Computed values

Within LAK on r2SCAN geometries, an In atom (neighbours O at 2.09, 2.10, 2.11, 2.12 and 2.15 Å; nearest metal Zn at 2.97 Å; 4.78 Å from the defect) at an O vacancy (charge +1; the missing O was bonded to 1 In and 2 Zn; nearest metals In at 1.9 Å, Zn at 2.4 Å, Zn at 2.7 Å, Ga at 3.2 Å and Ga at 3.4 Å) in InGaZnO4 (amorphous, low density, 4.75 g/cm³) (remark: a learned potential made the glass; this form is never the stable one in HSE06) is found to have a local s spin magnetization inside the PAW sphere of 0.005 electrons, an α minus β p-electron population in the atom's PAW sphere of 0.000 electrons and an on-site d spin population (PAW sphere) of 0.000 electrons.